First-principles data

With r²SCAN, we obtain for Rh2Si [Pnma, No. 62] a formation energy per atom of -0.75 eV per atom.

With HSE06+D3, we obtain for NOCl [Cm, No. 8] a calculated smallest direct gap of 3.33 eV, a calculated density of 1.86 g/cm³ and a ΔE vs. competing phases of 172 meV atom⁻¹.

Calculations on BeMn(BO3)2 [R-3, No. 148] with r2SCAN+U yield a formation energy per atom of -2.32 eV per atom.

Calculations on GdPt2Au2 [Cmmm, No. 65] with r²SCAN yield a magnetic moment of 0.00 μ_B/atom.